Task: estimate the HSE06 result for Ti2PtNiGe2 [R3m] (remark: without LO-TO splitting).
Answer: top zone-centre optical mode 306 cm⁻¹

Q: What does optB88-vdW give for HfSn2Te6 [P-3m1] (+2% biaxial strain in the (0001) plane) (remark: without LO-TO splitting)?
A: The top zone-centre optical mode is 161 cm⁻¹.

Task: estimate the PBEsol result for LiSrZnF6 [P312] (biaxial ε∥ = -0.75%, (0001) plane) (remark: without LO-TO splitting).
Answer: top zone-centre optical mode 452 cm⁻¹

Task: estimate the PBEsol result for Cr2Ni [Fmmm] (remark: without LO-TO splitting).
Answer: top zone-centre optical mode 337 cm⁻¹

Q: What does PBEsol give for MgPd3Ni2 [P-3m1] (remark: without LO-TO splitting)?
A: The top zone-centre optical mode is 318 cm⁻¹.

Task: estimate the SevenNet-l3i5+D3(BJ) (machine-learned potential) result for AgCd2InS4 [I-42m] (at 3 gigapascals) (remark: without LO-TO splitting).
Answer: top zone-centre optical mode 323 cm⁻¹

Task: estimate the PBEsol result for Pb6CdS7 [I4/mmm] (remark: without LO-TO splitting).
Answer: top zone-centre optical mode 283 cm⁻¹

Q: What does PBEsol give for AuCu5 [P-62m] (remark: without LO-TO splitting)?
A: The top zone-centre optical mode is 235 cm⁻¹.

Task: estimate the HSE06 result for Rb2TiCl4Br2 [I4/mmm] (+2.4% biaxial strain in the (001) plane, other dimensions held) (remark: without LO-TO splitting).
Answer: top zone-centre optical mode 333 cm⁻¹

Q: What does LDA give for CsIBr6 [R-3m] (remark: without LO-TO splitting)?
A: The top zone-centre optical mode is 186 cm⁻¹.

Q: What does r2SCAN give for ordered GaP0.5As0.25Sb0.25 [P-42m] (remark: without LO-TO splitting)?
A: The top zone-centre optical mode is 337 cm⁻¹.

Task: estimate the HSE06 result for Sc2InBN4 [Pm] (remark: without LO-TO splitting).
Answer: top zone-centre optical mode 1123 cm⁻¹

Q: What does PBEsol give for Sc2Ge [P6_3/mmc] (remark: without LO-TO splitting)?
A: The top zone-centre optical mode is 271 cm⁻¹.

Q: What does PBEsol give for TiNbSi4 [F222] (remark: without LO-TO splitting)?
A: The top zone-centre optical mode is 427 cm⁻¹.

Q: What does HSE06 give for Sc3ZnC [Pm-3m] (remark: without LO-TO splitting)?
A: The top zone-centre optical mode is 422 cm⁻¹.

Task: estimate the PBEsol result for CaLaSe2 [P4/mmm] (remark: without LO-TO splitting).
Answer: top zone-centre optical mode 195 cm⁻¹